DFT-r2SCAN gives MoS₂ (Pa-3, no. 205) (at 2 gigapascals) (remark: doubtful: it includes the strain energy of another functional's geometry) an enthalpy relative to the octahedral (1T) structure of 171.9 meV/atom.